Pt(acac) adsorbed on Si-terminated PtSi(011) (axes b < a < c), acac: acetylacetonate by rev-vdW-DF2 => shortest bond from adsorbate Pt to surface Si 2.31 Å, shortest bond from adsorbate Pt to surface Pt 2.73 Å, shortest bond from adsorbate O to surface Si 1.69 Å, longest Pt-C bond length within the adsorbate 2.25 Å, longest C-C bond length within the adsorbate 1.51 Å, longest C-O bond length within the adsorbate 1.41 Å
gas-phase ion-pair formation e⁻ + Si(allyl)H3 → Si(allyl)H2⁺ + H⁻ + e⁻ by ωB97M-V//ωB97X-D3(BJ) (remark: not checked against measurements) => thermochemical threshold energy at 0 K 9.53 eV
Si dangling bond bonded to two O atoms and one Si atom near the interface between SiO2 and Si(001) in model 2, 0.9 Å into the amorphous SiO2 from interface 1, total charge 0, reaction: Si-H → bare Si + H on a nearby anion by HSE06 + transition-state theory with a kT/h prefactor (remark: one path at one site in one model; a route with other bond changes is lower; this method missed its lab check) => log10 of the zero-point-corrected forward rate per second (at 125 °C) -31.2, log10 of the zero-point-corrected forward rate per second (at 400 °C) -12.9, log10 of the zero-point-corrected reverse rate per second (at 125 °C) 1.6, log10 of the zero-point-corrected reverse rate per second (at 400 °C) 6.4
bare, unpassivated amorphous InGaZnO4, surface Zn atom (bonded to 3 O, and to C of the adsorbate; 1.6 Å below the adsorbate-free surface's top heavy atom) beside intact adsorbed GaMe3, adsorption density 0.86 nm⁻² by HSE06 ΔSCF on r2SCAN+rVV10 geometries (remark: its lab check passed, but had no case like this; one small patch, and a learned potential made the glass; at best metastable, as a reacted form is lower) => core-level Zn 2p3/2 binding-energy shift (relative to the substrate's own line) 0.32 eV
slab model of the monoclinic ZrO2 (001) surface (P21/c, free-standing, 6 cation layers), double-sided NH3 adsorption, 1 per side per 27 Å² cell by r2SCAN+rVV10 (remark: not checked against measurements) => mean bond length in cation layer 1 (counted from the surface, mean of both faces) 2.138 Å, mean bond length in cation layer 2 (counted from the surface, mean of both faces) 2.140 Å, mean bond length in cation layer 3 (counted from the surface, mean of both faces) 2.143 Å
gaseous SiH2Me2, name: dimethylsilane by binary-encounter-Bethe (BEB) theory on Hartree-Fock orbitals with an ωB97M-V threshold (remark: not checked against measurements) => total electron-impact ionization cross section at 12 eV 0.0977 Å², total electron-impact ionization cross section at 15 eV 1.01 Å², total electron-impact ionization cross section at 20 eV 3.42 Å², total electron-impact ionization cross section at 30 eV 6.83 Å², total electron-impact ionization cross section at 50 eV 9.41 Å², total electron-impact ionization cross section at 70 eV 9.81 Å²
asymmetric 29° grain boundary (3 -1 0)/(-1 1 0) in δ-Ni2Si by LAK + Landauer transport (remark: the same calculation in r2SCAN missed its lab check on pure metals' clean boundaries; may depend on the cell's size; a form of nearly equal energy has another resistance; may not be converged) => specific resistance 2.35 fΩ m², mean electron reflection probability (incident from the (3 -1 0) grain) 59.9 %, mean electron reflection probability (incident from the (-1 1 0) grain) 61.5 %, Landauer conductance per area 0.2585 ×10¹⁵ S/m²
gas-phase reaction GaH2(NHMe) → GaH + MeNH2 by transition-state theory on PBE0-D3(BJ) (remark: not checked against measurements) => log10 of the high-pressure rate constant in s⁻¹ (200 °C) -14.1, log10 of the high-pressure rate constant in s⁻¹ (300 °C) -9.3, log10 of the high-pressure rate constant in s⁻¹ (400 °C) -5.9
bare W(110) substrate, ordered monolayer of the thiol C7H8S (R-SH → RS* + ½ H2, R = benzyl), 2-molecule cell, 4.04 molecules/nm² by BEEF-vdW on rev-vdW-DF2 geometries (remark: this kind of calculation missed its lab check; such changes were mostly too negative) => change in work function on coating -1.47 eV
the reaction CH3C* → CH2C* + H* on Ru(0001) by rev-vdW-DF2 (remark: not checked against measurements) => reaction energy (each species adsorbed separately) -0.10 eV
Al2La (Fd-3m), La on Al's site by r2SCAN + dilute-defect thermodynamics with r2SCAN vibrations (remark: not checked against measurements) => log10 of the equilibrium concentration per lattice site at 400 °C (stoichiometric crystal) -15.1, log10 of the equilibrium concentration per lattice site at 400 °C (0.2 at.% excess Al) -24.4, log10 of the equilibrium concentration per lattice site at 400 °C (0.2 at.% excess La) -2.7
gaseous Ag(hfac)(CO), hfac: hexafluoroacetylacetonato by PBE0-D3(BJ) => Ag-O distance (centre to ligand) 2.185 Å, Ag-C distance (centre to ligand) 1.986 Å, intrinsic atomic orbital charge on the central Ag 0.77 e, Bader charge on the central Ag 0.72 e
Rh_4 on low-temperature (α) cristobalite SiO2(101), 4.9 Cl·nm⁻², lowest-energy geometry found, no chemical reaction with the support by HSE06+D3(BJ)//r2SCAN+rVV10 (remark: the same calculation in r2SCAN+rVV10 missed its lab check; rests on an intact structure that is metastable against reacting with the surface) => binding energy per atom against isolated adatoms (positive if bound) 1.04 eV, binding energy per atom against free atoms (positive if bound) 2.27 eV, energy to split into adsorbed clusters of 2 and 2 atoms 2.88 eV
rearranged form of amorphous Al2O3 with OH, after replacing 5.4 OH per nm² by Cl, removal of one surface atom as AlCl3(g), 1.11 nm² cell by rev-vdW-DF2//r2SCAN+rVV10 (remark: not checked against measurements; a rebuilt layer, which a real surface needn't reach; an upper bound; one patch of a glass that a learned potential made) => removal energy (at the easiest site found, with any ligands taken from the surface) 4.66 eV
precursor complex in the gas-phase ligand metathesis of RhF6 with SiH2Cl2 giving RhHF5 and SiHCl2F, quartet state by PW6B95-D3(BJ)//ωB97X-D3(BJ) (remark: not checked against measurements) => enthalpy at 298 K relative to the separated reactants -8.0 kJ/mol
lone Cu adatom on a double pseudomorphic Ni layer supported on Cu(111) by RPBE (remark: the same calculation in r2SCAN+rVV10 missed its lab check on metal adatoms; the added element's arrangement is assumed) => adsorption energy from the free atom (negative if bound) -2.551 eV
surface step Mo(CH2CHCHCH2)2* + O* → Mo(CH2CHCHCH2)(CH2CHCCH2)* + OH* on the (110) face of molybdenum by rev-vdW-DF2 (remark: this method missed its lab check; the barrier may be far too high, as the path may not begin at the reactant's lowest pose) => activation barrier from the separately adsorbed reactants 1.69 eV
hexagonal molybdenum phosphide (No. 187), V_Mo–H complex, Mo vacancy creation plus H insertion beside 2 Mo, chemical potentials set by H2 gas and pure molybdenum by PBEsol on rescaled r2SCAN geometries (remark: not checked against measurements) => solution energy (without zero-point energy) 2.29 eV, solution energy (with zero-point energy from r2SCAN) 2.35 eV
La4C2Cl5 (Immm), r2SCAN structure, axes a < b < c by HSE06 hybrid DFT (remark: without dispersion, so weakly bound layers or chains may lie too far apart) => mean Fermi velocity 5.29 ×10⁵ m/s
AlMe3 adsorbed on bare monoclinic HfO2(001), coverage 0.95 per nm², reacted: split into AlC2H6 (on Hf and O) and CH3 (on Hf), 1 Al-C bond opened by r2SCAN+rVV10 (remark: not checked against measurements; counts from the monomer, though the vapour can be largely dimers; the surface is metastable, as it has a lower form; other products may be lower) => reactive adsorption energy from the gas (negative if exothermic) -3.77 eV
aqueous cleavage of the Si-O bond of Si-OH at a corner of the cage Si4O6, whose other corners bear H (a cluster model of SiO2) by HF with H3O⁺, 3 extra explicit H2O, [preassociated etchant] = 1 M, associative mechanism by ωB97M-V/SMD//B3LYP-D4 (remark: this method missed its lab check) => Gibbs energy of the reactant complex relative to the separated reactants (25 °C) 34.1 kJ/mol, Gibbs energy of the first transition state relative to the separated reactants (Si-F forms, 25 °C) 50.2 kJ/mol, Gibbs energy of the first intermediate relative to the separated reactants (adduct, 25 °C) 37.4 kJ/mol, Gibbs energy of the second intermediate relative to the separated reactants (adduct, 25 °C) 25.4 kJ/mol, Gibbs energy of the third transition state relative to the separated reactants (Si-O breaks, 25 °C) 33.4 kJ/mol, Gibbs energy of the product complex relative to the separated reactants (25 °C) 24.1 kJ/mol
decomposition of surface-bound CH3CH2C(O)CHCHCHCH to surface-bound CH3CHC(O)CHCHCHCH and hydrogen adatom on Ir(111) by rev-vdW-DF2 (remark: not checked against measurements) => reaction energy (each species adsorbed separately) -0.43 eV
SiH2 adsorbed on Co/Si-terminated CoSi(100) precovered with 12.8 Si per nm², 1.17 nm² cell by r2SCAN+rVV10//rev-vdW-DF2 (remark: the same calculation in rev-vdW-DF2 missed its lab check on clean surfaces; the slab's lower magnetic state isn't used) => formation energy (against SiH4(g) and H2(g)) -0.35 eV, change in adsorption energy from the clean surface (positive if weaker) 0.83 eV
reaction CoF(NH2)(g) → CoF(g) + NH2(g) by B2GP-PLYP-D3(BJ)//ωB97X-D3(BJ) (remark: not checked against measurements; a ground state's spin is unsure) => bond dissociation energy at 0 K 3.68 eV
oxygen interstitial (O_i) in amorphous In-Ga oxide with In:Ga = 1:1, at a site where it rests at charge 0 as a peroxide ion, with O bonded to In at 2.17 Å, In at 2.19 Å, and O bonded to Ga at 1.96 Å, Ga at 2.20 Å, In at 2.29 Å by HSE06 (relaxed in HSE06) (remark: a learned potential made the glass; not checked against measurements, and a related check on crystals missed; one site in one model) => transition level below conduction band (0/-1) 0.48 eV, transition level below conduction band (-1/-2) 1.54 eV, transition level above valence band (0/-2) 1.89 eV, transition level above valence band (0/-1) 2.43 eV, transition level above valence band (-1/-2) 1.36 eV
product-side complex on the gas-phase pathway from RuO4 + Si(OSiH3)3 to RuO3 + Si(O)(OSiH3)3, doublet; second reactant: a molecular model of an E′ centre, which is a threefold Si with an unpaired electron; surface modeled: silica by PBE0-D3(BJ)//ωB97X-D3(BJ) (remark: not checked against measurements) => enthalpy at 298 K relative to the separated reactants -383.1 kJ/mol
Σ5 (001) twist grain boundary in fcc Au by r2SCAN + Landauer transport (remark: this method missed its lab check) => specific resistance 0.260 fΩ m², mean electron reflection probability 18.4 %, Landauer conductance per area 0.7076 ×10¹⁵ S/m²
oxygen vacancy in amorphous In–Zn–O (In:Zn = 1:2), 156-atom supercell, sample 2 by HSE06 (relaxed in HSE06) (remark: a learned potential made the glass; not checked against measurements; the RPA puts such levels lower in energy; corrected for the glass's own relaxation) => transition level below conduction band (+2/0, between each charge's most stable site) -0.34 eV
zero-bias MIM junction of FE Hf0.5Zr0.5O2(001) (Pca2_1) with W(110) on both sides, 8 cation planes thick, ordered alloy, bcc W strained to fit the film, abrupt single-domain model, polarization counted from cubic fluorite, at the interface that the polarization points toward by r2SCAN+rVV10 (remark: not checked against measurements) => areal density of contacts from the film's O to the electrode's W 8.8 per nm², shortest length of contacts from the film's O to the electrode's W 2.02 Å, mean length of contacts from the film's O to the electrode's W 2.09 Å, areal density of contacts from the film's Zr to the electrode's W 15.1 per nm², shortest length of contacts from the film's Zr to the electrode's W 2.82 Å, mean length of contacts from the film's Zr to the electrode's W 3.26 Å
SiO2 on fully relaxed (001) Si0.5Ge0.5, Ge atom (bonded to 2 Si at 2.36 to 2.41 Å and 1 Ge at 2.47 Å; 0.0 Å from the defect's centre; 0.5 Å into the Si0.5Ge0.5 from the interface) at a Ge dangling bond (backed by two Si and one Ge) (charge 0; spin moment 1 μB; 0.5 Å into the Si0.5Ge0.5 from the interface) in a stack by HSE06 hybrid DFT (remark: one small model of the interface; the alloy is an ordered stand-in) => intrinsic-atomic-orbital (IAO) charge of Ge (ground state) -0.08 e
system of two uncharged Ba atoms in free space, head-on impact, CM-frame energies, lowest electronic state obtained by scalar-relativistic r2SCAN (remark: not checked against measurements) => distance of closest approach (at 1 eV) 2.604 Å, distance of closest approach (at 3 eV) 2.375 Å, distance of closest approach (at 10 eV) 2.066 Å, distance of closest approach (at 30 eV) 1.743 Å, distance of closest approach (at 100 eV) 1.376 Å, distance of closest approach (at 300 eV) 1.042 Å
amorphous In-Ga-Zn oxide (In:Ga:Zn = 5:1:6), O atom (bonded to 2 In and 1 Zn; 3.57 Å from the defect) at an O vacancy (charge 0; the missing O was bonded to 1 In, 1 Ga and 2 Zn; nearest metals Ga at 1.7 Å, In at 1.8 Å, Zn at 1.9 Å, Zn at 2.8 Å and Zn at 2.9 Å) by r2SCAN meta-GGA (remark: not checked against measurements; a learned potential made the glass; with the core hole its sign may differ) => initial-state O 1s binding-energy shift (relative to its element's mean in the defect-free film) -0.17 eV, initial-state O 1s binding-energy shift (relative to the same atom without the defect) -0.08 eV